Calculated properties

Within r2SCAN on HSE06 geometries, copper on the gallium site in GaN (charge 0, spin 1, about Cs symmetry, nucleus: Ga with 4 N at 1.94 to 1.96 Å, 3.23 Å from the atom with the most spin) (remark: the isotropic part lacks core polarization; in a test radical the isotropic part was over 25% off the all-electron value) is found to have a ⁶⁹Ga isotropic hyperfine coupling of -21.8 MHz and an anisotropic part (A∥ − a$_{iso}$)/2 of the ⁶⁹Ga hyperfine interaction of 1.24 MHz. Within DD-PBE0 on HSE06 geometries, a gallium self-interstitial in monoclinic Ga$_{2}$O$_{3}$ (charge +2, spin 1/2, about Cs symmetry, nucleus: Ga with 4 O at 1.82 to 2.13 Å and 1 Ga at 2.49 Å, part of the defect and with the most spin) (remark: this charge is never the stable one; the isotropic part lacks core polarization) is found to have a ⁶⁹Ga isotropic hyperfine coupling of 2233 MHz and an anisotropic part (A∥ − a$_{iso}$)/2 of the ⁶⁹Ga hyperfine interaction of 74.0 MHz.